Computed values

* heavily germanium-doped ZnO (P63mc, 2.78% of the zinc replaced, 1.2×10²¹ dopant atoms/cm³), periodically repeated neutral dopants, lattice constants fixed at the undoped r2SCAN values, no SOC: TASK on r²SCAN geometries (remark: not checked against measurements) number of conduction-band electrons per donor 2
* 4H-SiC (space group P6₃mc) with 1.56% of the Si atoms replaced by P (7.6×10²⁰ cm⁻³), neutral impurity under periodic boundary conditions, cubic-like (k) site surrounded by 4 C, site-symmetry group 3m, cell held at the undoped r2SCAN lattice, without spin-orbit coupling: HSE06 on r²SCAN geometries (remark: not checked against measurements; another form is close in energy, and other methods may prefer it) number of conduction-band electrons per donor 1